formula; symmetry; case; functional; result
CaTe; #216; -; r²SCAN+rVV10; calculated direct band gap 3.45 eV
LiMn₃O₆; #141; neutral O-site vacancy, oxygen chemical potential at its upper limit; DFT-r2SCAN; E_f 2.4 eV
SeSi; #62; (100) facet; r²SCAN+D4; surface energy γ 0.4 J/m^2
Al₃₆CoTi₃₆Zr₃₅; #166; -; DFT-r2SCAN; "density 4.96 g/cc; decomposition energy (negative if stable) 50 meV/atom; atomisation energy per atom 5.00 eV atom⁻¹; density of states at the Fermi level 0.89 per eV per atom"